Calculations on a magnesium atom occupying an indium lattice site (MgIn) in bixbyite indium(III) oxide [Ia-3] (charge +1, spin 1, on the In site with 6 O at a mean 2.19 Å, about C1 symmetry, nucleus: In with 5 O at 2.09 to 2.20 Å, 3.7 Å from the atom with the most spin) with DD-PBE0 on HSE06 geometries (remark: a lower, rearranged state exists) yield a quadrupole coupling eQVzz/h of ¹¹⁵In of -118 MHz and a net spin on the atom (in its Voronoi cell) of -0.004 electrons.
Calculations on Hf on In's site next to interstitial O in InGaZnO4 [P2/m] (Ga and Zn ordered in rows, charge 0, spin 1/2, on the In site with 6 O at a mean 2.19 Å, about Cs symmetry, nucleus: In with 6 O at 2.08 to 2.31 Å, 2.08 Å from the atom with the most spin, mean of 2 alike) with r2SCAN on HSE06 geometries (remark: this charge is never the stable one) yield a quadrupole coupling eQVzz/h of ¹¹⁵In of 231 MHz and a net spin on the atom (in its Voronoi cell) of -0.004 electrons.